{"formula": "Be₂Zr", "sg": "I4₁/amd, no. 141", "xc": "r²SCAN", "modulus of rigidity [GPa]": 40, "tensile modulus [GPa]": 108}
{"formula": "VCu₃O₄", "sg": "Pnnm, no. 58", "xc": "r2SCAN+U", "modulus of rigidity [GPa]": 38, "tensile modulus [GPa]": 103}
{"formula": "TiHgK₂Te₄", "sg": "I-42m, no. 121", "xc": "r2SCAN+rVV10", "modulus of rigidity [GPa]": 13, "tensile modulus [GPa]": 33}
{"formula": "CdPtNb₆", "sg": "Pm-3, no. 200", "xc": "r²SCAN", "modulus of rigidity [GPa]": 78, "tensile modulus [GPa]": 205}